Calculated properties

## CsYGeSe3 in No. 11
r²SCAN+rVV10 results
Se 4p orbital occupancy per atom: 4.7
barycentre of the filled part of the Se 4p band referenced to the valence band edge E_v: -2.13 eV

## Ca2InN2 in C2/m
r²SCAN results
principal component of the electric field gradient at the indium site: -19.9 ×10²¹ V/m²
asymmetry parameter η of the In EFG tensor: 0.67
unsigned quadrupole coupling constant (QCC) of In: 372 MHz
highest-frequency In NQR line: 59.7 MHz

## CsCaTiCl6 in No. 5
r²SCAN+U+rVV10 shifted to the HSE06 gap results
n (λ = 589 nm, E at 36° to c): 1.66
refractive index n at 37° from [100] (λ = 589 nm): 1.68
refractive index n along [010] at λ = 589 nm: 1.69

## TaRhIrAl in No. 119
r²SCAN results
average interband dielectric loss factor ε″ over the 800–2500 nm band: 25